Compound  System  Method  Remark  ¹⁴N NQCC [MHz]  Local spin population from Voronoi analysis [electrons]
aluminum nitride  Li–Ti complex (Li_Al–Ti_Al), charge +1, spin 1, about C1 symmetry, nucleus: N with 3 Al at 1.89 to 1.92 Å and 1 Li at 2.16 Å, with the most spin  r²SCAN on HSE06 geometries  the ground state is unsure  5.17  0.697
gallium nitride  Zn–vacancy complex (Zn_Ga–V_Ga), charge -1, spin 3/2, about C1 symmetry, nucleus: N with 2 Ga at 1.90 Å and 1 Zn at 1.97 Å, with the most spin  r²SCAN on HSE06 geometries  -  4.06  0.809